Computed values

Q: What does band alignment (HSE06, as a correction to r2SCAN+rVV10) give for the (11-1) surface of K3BP2 (C2/c) (remark: about 0.9 eV less on a face of like energy)?
A: The margin for making oxygen at pH 7 by HSE06 is -1.84 eV and the limiting margin for splitting neutral water by HSE06 at the most stable face is -1.84 eV.

Q: What does band alignment (HSE06, as a correction to r2SCAN+rVV10) give for chalcopyrite LiAlTe2(101) (remark: from the mean of two faces 0.9 eV apart; about 0.3 eV more on a face of like energy)?
A: The margin for making oxygen at pH 7 by HSE06 is 0.60 eV and the limiting margin for splitting neutral water by HSE06 at the most stable face is 0.60 eV.

Task: estimate the band alignment (HSE06, as a correction to r2SCAN+rVV10) result for monoclinic ordered ZnSiAs1.5P0.5(11-1) (C2, #5) (remark: about 0.3 eV less on a face of like energy).
Answer: margin for making oxygen at pH 7 by HSE06 0.24 eV and limiting margin for splitting neutral water by HSE06 at the most stable face 0.24 eV

Task: estimate the band alignment (HSE06, as a correction to r2SCAN+rVV10) result for columbite-type MgNb2O6(010) (remark: about 0.7 eV less on a face of like energy).
Answer: margin for making oxygen at pH 7 by HSE06 3.29 eV